gas-phase reaction of RhCl(CO)2 with Cl2 giving the oxidative-addition product RhCl3(CO)2 / PW6B95-D3(BJ)//ωB97X-D3(BJ) (remark: the same calculation in ωB97M-V missed its lab check on transition metals' reaction enthalpies) / ΔH_rxn at 298 K: -138.1 kJ mol⁻¹
gas-phase abstraction Ti(CH3CH(CH3)O)4 + OH → Ti(CH3CH(CH2)O)(CH3CH(CH3)O)3 + H2O / PW6B95-D3(BJ)//ωB97X-D3(BJ) (remark: the same calculation in ωB97M-V missed its lab check on transition metals' reaction enthalpies) / ΔH_rxn at 298 K: -58.2 kJ mol⁻¹
protonolysis reaction PtCl2(CO)2(g) + HBr(g) → PtBrCl(CO)2(g) + HCl(g) / ωB97M-V//ωB97X-D3(BJ) (remark: this method missed its lab check on transition metals' reaction enthalpies) / ΔH_rxn at 298 K: -20.7 kJ mol⁻¹ / Gibbs free energy of reaction at 100 °C and 1 bar: -22.0 kJ mol⁻¹ / Gibbs free energy of reaction at 200 °C and 1 bar: -22.2 kJ mol⁻¹ / Gibbs free energy of reaction at 300 °C and 1 bar: -22.3 kJ mol⁻¹ / Gibbs free energy of reaction at 400 °C and 1 bar: -22.5 kJ mol⁻¹
abstraction reaction Nb(CH3)3Cl2 + SiCl3 → Nb(CH3)3Cl + SiCl4 in the gas phase / PW6B95-D3(BJ)//ωB97X-D3(BJ) (remark: the same calculation in ωB97M-V missed its lab check on transition metals' reaction enthalpies) / ΔH_rxn at 298 K: -75.0 kJ mol⁻¹
gas-phase ligand exchange Ni(acac)2 + Al(CH3)3 → Ni(acac)(CH3) + Al(acac)(CH3)2, acac: acetylacetonate / ωB97M-V//ωB97X-D3(BJ) (remark: not checked against measurements; a ground state's spin is unsure) / ΔH_rxn at 298 K: -69.7 kJ mol⁻¹ / Gibbs free energy of reaction at 100 °C and 1 bar: -70.8 kJ mol⁻¹ / Gibbs free energy of reaction at 200 °C and 1 bar: -71.8 kJ mol⁻¹ / Gibbs free energy of reaction at 300 °C and 1 bar: -72.9 kJ mol⁻¹ / Gibbs free energy of reaction at 400 °C and 1 bar: -74.1 kJ mol⁻¹
gas-phase protolysis Co(acac)2 + CH3CH(CH3)OH → Co(CH3CH(CH3)O)(acac) + Hacac, Hacac: acetylacetone (enol), acac: acetylacetonate / r2SCAN-D4//ωB97X-D3(BJ) (remark: the same calculation in ωB97M-V missed its lab check on transition metals' reaction enthalpies) / ΔH_rxn at 298 K: 106.1 kJ mol⁻¹
abstraction reaction SiCl(CH3)3 + SiCl3 → Si(CH3)3 + SiCl4 in the gas phase / r2SCAN-D4//ωB97X-D3(BJ) / ΔH_rxn at 298 K: 39.4 kJ mol⁻¹
the gas-phase oxidative addition Rh(EtCp)(CO) + CH4 → RhH(EtCp)(CH3)(CO) / ωB97M-V//ωB97X-D3(BJ) (remark: this method missed its lab check on transition metals' reaction enthalpies) / ΔH_rxn at 298 K: -68.3 kJ mol⁻¹ / Gibbs free energy of reaction at 100 °C and 1 bar: -10.2 kJ mol⁻¹ / Gibbs free energy of reaction at 200 °C and 1 bar: 5.2 kJ mol⁻¹ / Gibbs free energy of reaction at 300 °C and 1 bar: 20.4 kJ mol⁻¹ / Gibbs free energy of reaction at 400 °C and 1 bar: 35.4 kJ mol⁻¹
protonolysis reaction Pt(CH3)(NH2)(CO)2(g) + NH3(g) → Pt(NH2)2(CO)2(g) + CH4(g) / CCSD(T)//ωB97X-D3(BJ) (remark: the same calculation in ωB97M-V missed its lab check on transition metals' reaction enthalpies) / ΔH_rxn at 298 K: 5.4 kJ mol⁻¹
the gas-phase protolysis MoO2BrF + HF → MoO2F2 + HBr / ωB97M-V//ωB97X-D3(BJ) (remark: this method missed its lab check on transition metals' reaction enthalpies) / ΔH_rxn at 298 K: -0.8 kJ mol⁻¹ / Gibbs free energy of reaction at 100 °C and 1 bar: 0.5 kJ mol⁻¹ / Gibbs free energy of reaction at 200 °C and 1 bar: 0.8 kJ mol⁻¹ / Gibbs free energy of reaction at 300 °C and 1 bar: 1.2 kJ mol⁻¹ / Gibbs free energy of reaction at 400 °C and 1 bar: 1.6 kJ mol⁻¹
exchange reaction InH(CH3)2(g) + SiH4(g) → InH2(CH3)(g) + SiH3CH3(g) / r2SCAN-D4//ωB97X-D3(BJ) (remark: not checked against measurements) / ΔH_rxn at 298 K: -21.9 kJ mol⁻¹
exchange reaction Ti(CH3)Br3(g) + Al(CH3)3(g) → Ti(CH3)2Br2(g) + Al(CH3)2Br(g) / CCSD(T)//ωB97X-D3(BJ) (remark: not checked against measurements) / ΔH_rxn at 298 K: 8.5 kJ mol⁻¹
gas-phase ligand exchange Rh(Me-amd)(CO)2 + Al(CH3)3 → Rh(CH3)(CO)2 + Al(Me-amd)(CH3)2, Me-amd: N,N'-dimethylacetamidinate / ωB97M-V//ωB97X-D3(BJ) (remark: not checked against measurements) / ΔH_rxn at 298 K: -8.2 kJ mol⁻¹ / Gibbs free energy of reaction at 100 °C and 1 bar: -13.2 kJ mol⁻¹ / Gibbs free energy of reaction at 200 °C and 1 bar: -14.9 kJ mol⁻¹ / Gibbs free energy of reaction at 300 °C and 1 bar: -16.7 kJ mol⁻¹ / Gibbs free energy of reaction at 400 °C and 1 bar: -18.5 kJ mol⁻¹
the gas-phase insertion RhH(CO)4 + SiCl2 → Rh(SiHCl2)(CO)4 / CCSD(T)//ωB97X-D3(BJ) (remark: the same calculation in ωB97M-V missed its lab check on transition metals' reaction enthalpies) / ΔH_rxn at 298 K: -198.1 kJ mol⁻¹
the gas-phase protolysis Nb((CH3)3CN)(N(CH3)2)3 + H2O2 → Nb((CH3)3CN)(N(CH3)2)2(OOH) + HN(CH3)2 / ωB97M-V//ωB97X-D3(BJ) (remark: this method missed its lab check on transition metals' reaction enthalpies) / ΔH_rxn at 298 K: -68.3 kJ mol⁻¹ / Gibbs free energy of reaction at 100 °C and 1 bar: -72.1 kJ mol⁻¹ / Gibbs free energy of reaction at 200 °C and 1 bar: -73.5 kJ mol⁻¹ / Gibbs free energy of reaction at 300 °C and 1 bar: -74.8 kJ mol⁻¹ / Gibbs free energy of reaction at 400 °C and 1 bar: -76.2 kJ mol⁻¹
bimolecular gas-phase addition [Nb((CH3)3CN)(N(CH3)2)3] + N2H4 → [Nb((CH3)3CNH)(N(CH3)2)3(NH2NH)] / PBE0-D3(BJ)//ωB97X-D3(BJ) (remark: not checked against measurements) / ΔH_rxn at 298 K: -32.9 kJ mol⁻¹
exchange reaction Co(CH2CHCH2)(CO)3(g) + Al(C2H5)3(g) → Co(C2H5)(CO)3(g) + Al(CH2CHCH2)(C2H5)2(g) / r2SCAN-D4//ωB97X-D3(BJ) (remark: not checked against measurements) / ΔH_rxn at 298 K: 64.0 kJ mol⁻¹
gas-phase oxidative addition Ir(MeCp) + GeH4 → IrH(GeH3)(MeCp) / CCSD(T)//ωB97X-D3(BJ) (remark: the same calculation in ωB97M-V missed its lab check on transition metals' reaction enthalpies; strong spin-orbit coupling is left out) / ΔH_rxn at 298 K: -323.7 kJ mol⁻¹
exchange reaction MoI4(g) + Zn(C2H5)2(g) → Mo(C2H5)I3(g) + Zn(C2H5)I(g) / r2SCAN-D4//ωB97X-D3(BJ) (remark: not checked against measurements) / ΔH_rxn at 298 K: -57.4 kJ mol⁻¹
exchange reaction MoBr4(g) + SiH2Cl2(g) → MoHBr3(g) + SiHBrCl2(g) / ωB97M-V//ωB97X-D3(BJ) (remark: not checked against measurements) / ΔH_rxn at 298 K: 22.0 kJ mol⁻¹ / Gibbs free energy of reaction at 100 °C and 1 bar: 12.5 kJ mol⁻¹ / Gibbs free energy of reaction at 200 °C and 1 bar: 9.2 kJ mol⁻¹ / Gibbs free energy of reaction at 300 °C and 1 bar: 5.7 kJ mol⁻¹ / Gibbs free energy of reaction at 400 °C and 1 bar: 2.1 kJ mol⁻¹
the gas-phase abstraction RhH(CO)4 + NH2 → Rh(CO)4 + NH3 / PW6B95-D3(BJ)//ωB97X-D3(BJ) (remark: the same calculation in ωB97M-V missed its lab check on transition metals' reaction enthalpies) / ΔH_rxn at 298 K: -171.4 kJ mol⁻¹
the gas-phase oxidative addition IrH(PF3)3 + Si2H6 → IrH(SiH3)2(PF3)3 / r2SCAN-D4//ωB97X-D3(BJ) (remark: the same calculation in ωB97M-V missed its lab check on transition metals' reaction enthalpies) / ΔH_rxn at 298 K: -186.6 kJ mol⁻¹
exchange reaction ZrH2Cl2(g) + SiH4(g) → ZrH3Cl(g) + SiH3Cl(g) / ωB97M-V//ωB97X-D3(BJ) (remark: not checked against measurements) / ΔH_rxn at 298 K: 129.4 kJ mol⁻¹ / Gibbs free energy of reaction at 100 °C and 1 bar: 125.9 kJ mol⁻¹ / Gibbs free energy of reaction at 200 °C and 1 bar: 124.7 kJ mol⁻¹ / Gibbs free energy of reaction at 300 °C and 1 bar: 123.4 kJ mol⁻¹ / Gibbs free energy of reaction at 400 °C and 1 bar: 122.1 kJ mol⁻¹
exchange reaction MoCl4(g) + GeH4(g) → MoHCl3(g) + GeH3Cl(g) / CCSD(T)//ωB97X-D3(BJ) (remark: not checked against measurements) / ΔH_rxn at 298 K: 38.0 kJ mol⁻¹